Computed values

LuCoC in #131 by r²SCAN => 5d orbital population per Lu atom (occupied states) 2.2, 4f orbital population per Lu atom (occupied states) 14, mean energy of the filled lutetium 4f states measured from the Fermi level -4.40 eV, 3d orbital population per Co atom (occupied states) 7.6, mean energy of the filled cobalt 3d states measured from the Fermi level -2.60 eV, 2p orbital population per C atom (occupied states) 3.5
C20H24Cl4N2O4Pd in #2 by r2SCAN+rVV10 => CBM effective mass 17.00 mₑ
Sc5CoPt4 in #123 by r²SCAN => formation enthalpy -1.12 eV per atom
Zr4Ni in #2 by r²SCAN => Bader volume averaged over Zr sites 20.6 Å^3, Bader volume averaged over Ni sites 20.2 Å^3
Sc3HfNi2 in #26 by r²SCAN => avg. Im ε_inter for λ from 800 to 2500 nm 28
CaCuAu in #12 by r²SCAN => Ca 3d contribution to N(EF) in states per eV per Ca atom 0.30, Cu 3d contribution to N(EF) in states per eV per Cu atom 0.065, Au 5d contribution to N(EF) in states per eV per Au atom 0.043
K6MoP4 in #186 by r2SCAN+rVV10 => average net Bader charge per K atom 0.76 e, average net Bader charge per Mo atom 1.00 e, average net Bader charge per P atom -1.39 e
bismuth antimonide in #44 by r2SCAN+rVV10 => plasmonic quality factor −ε1/ε2 at 633 nm 0.34, solar absorptance αs (opaque) 24 %, VLT (10 nm film) 9 %, width of the hyperbolic region 0.18 eV, avg. Im ε_inter for λ from 800 to 2500 nm 91
Ti4MnBe3 in #123 by r²SCAN => perceptual lightness L* 79, CIELAB a* 0.00, CIELAB b* -1, CIELAB chroma 1
(NH4)2InF5 in C2/c by r2SCAN+rVV10 => energy above the ground-state hull 0.0 meV per atom, cohesive energy 3.66 eV per atom, crystal density 2.76 g/cm³
LaAu5Ga2 in Immm by r²SCAN => mean atomic volume 20.1 Å³ per atom
Ba2Au3Zn4Al in #115 by r²SCAN => width of the hyperbolic region 0.00 eV, avg. Im ε_inter for λ from 800 to 2500 nm 39
Ba3Ag2In4 in #12 by r²SCAN => width of the hyperbolic region 0.00 eV, avg. Im ε_inter for λ from 800 to 2500 nm 36
Ni2IrZn8 in #65 by r²SCAN => D(EF) 0.39 per eV per atom
AgCo2F12 in #2 by r2SCAN+U+rVV10 => K0 29 GPa
zinc metatitanate in #36 by r²SCAN => 3d orbital population per Zn atom (occupied states) 9.9, band center ε_3d − E_VBM of occupied Zn states -4.56 eV, 3d orbital population per Ti atom (occupied states) 1.9, band center ε_3d − E_VBM of occupied Ti states -3.36 eV, 2p orbital population per O atom (occupied states) 5.1, band center ε_2p − E_VBM of occupied O states -2.70 eV
W3Mn20C6 in #166 by r²SCAN (remark: metallic, and in good metals electrons carry most of the heat) => B/G 1.43, longitudinal sound velocity 5.50 km/s, sound velocity vT (shear mode) 3.31 km/s, average sound speed v_avg 3.66 km/s, TD 493 K, amorphous limit of the lattice thermal conductivity 1.4 W/(m·K)
Rb2PdI6 in Fm-3m by r2SCAN+rVV10 => shear modulus 6.9 GPa, E 18.3 GPa, Poisson's ratio σ 0.32, crystal density 5.00 g/cm³, bulk modulus (K) 16.6 GPa, universal anisotropic index 1.1
SrNdAl3O7 in Cmm2 by r²SCAN => b-axis electron effective mass 0.48 mₑ, me* along a 0.49 mₑ, electron effective mass along [001] 0.53 mₑ
MnPSe4 in C2/m by r2SCAN+rVV10 => shortest Mn–Se distance 2.44 Å, shortest P–Se distance 2.46 Å
C14H9Cl2N3O3S in #2 by r2SCAN+rVV10 shifted to the HSE06 gap => long-wavelength limit of the optical refractive index n∞ 1.91, high-frequency dielectric constant ε∞ 3.65, refractive index at a wavelength of 589 nm 2.02, zero-frequency electronic birefringence Δn(0) 0.437, refractive-index anisotropy at 589 nm 0.520, direct absorption onset at α = 1 μm⁻¹ 2.55 eV
UTaB4 in #191 by r²SCAN => main component Vzz of the EFG tensor at Ta 2.61 ×10²¹ V/m², electric field gradient asymmetry η at the tantalum nucleus 0.00, magnitude of the Ta quadrupole coupling constant 200 MHz, max. NQR freq. (Ta) 42.9 MHz, main component Vzz of the EFG tensor at B 0.10 ×10²¹ V/m², electric field gradient asymmetry η at the boron nucleus 0.00
SrZn3Sb3 in #176 by r2SCAN+rVV10 => Drude plasma frequency 2.23 eV, rms Fermi velocity ⟨v_F²⟩^(1/2) 3.95 ×10⁵ m/s, ρ0λ product 40.7 ×10⁻¹⁶ Ω m², min. plasma freq. 1.90 eV, maximum plasma energy ħω_p 2.77 eV, figure of merit ρλ along the optimal transport axis 25.9 ×10⁻¹⁶ Ω m²
Y5Al2Te in I4/mcm by r²SCAN => computed band gap including spin-orbit coupling 0.00 eV